Simulation summary

rev-vdW-DF2 with HSE06 band edges gives a Se atom occupying a P lattice site in gallium aluminum phosphide (Ga₃AlP₄) (space group #215) (chemically ordered alloy, elemental reservoirs (Δμi = 0 for all species)) (remark: not checked against measurements) an E_form (EF at midgap) of 0.10 eV and a q minimizing the formation energy E_f(q) at EF = Eg/2 above the VBM of 1 e.

r²SCAN with HSE06 band edges predicts that a Hf atom occupying an Al lattice site in indium aluminum phosphide (InAl₃P₄) (space group #215) (chemically ordered alloy, elemental reservoirs (Δμi = 0 for all species)) (remark: not checked against measurements) has an E_form (EF at midgap) of 0.49 eV and a q minimizing the formation energy E_f(q) at EF = Eg/2 above the VBM of 1 e.